| formula | symmetry | method | remark | formation energy [eV per atom] |
|---|---|---|---|---|
| Hf3Pd2Pb3 | P-62m | r²SCAN | - | -0.30 |
| WPt2S3Se3 | Cm | r²SCAN-L | doubtful: it includes the strain energy of another functional's geometry | -0.34 |
| Li2MgZrSeS3 | Pm | HSE | doubtful: it includes the strain energy of another functional's geometry | -1.57 |
| ZnScAlSe2Te2 | C2 | HSE | doubtful: it includes the strain energy of another functional's geometry | -0.96 |
| ZnSc2GeN4 | I-42m | PET-OMat-S (machine-learned potential) | - | -0.91 |
| AuInF5 | P4/n | PET-MAD-S 1.6 (machine-learned potential) | doubtful: it includes the strain energy of another functional's geometry | -1.78 |
| CdHgS2 | P21/m | rev-vdW-DF2 | - | -0.35 |
| Ag2UF8 | I4/mmm | GGA-PBEsol | - | -2.38 |
| W2TiO6 | P-6m2 | LDA | doubtful: it includes the strain energy of another functional's geometry | -2.48 |
| Cu2In3Si2 | C2/m | PET-MAD-S 1.6 (machine-learned potential) | - | 0.24 |
| Ti3NO2 | P-3m1 | WC | doubtful: it includes the strain energy of another functional's geometry | -2.31 |
| Hf3PO | Cmcm | GGA-PBEsol | - | -1.67 |
| Ir2CuAl4 | R-3m | r²SCAN | - | -0.79 |
| CeFeGe2 | Cmcm | r²SCAN+rVV10 | - | -0.40 |
| Y2TaCo2 | Immm | vdW-DF-cx | doubtful: it includes the strain energy of another functional's geometry | -0.19 |
| TaSn2S2Se4 | C2/m | r²SCAN+D3(BJ) | - | -0.61 |